Computed values

When MnS4Zn3 (P3m1) is calculated with r2SCAN+rVV10, with HSE06's ε∞, the maximum zone-center phonon frequency with LO-TO splitting is 354 1/cm. When La2O4Pt (Cmce) is calculated with r2SCAN+rVV10, the G is 31 GPa and the Young modulus is 87 GPa.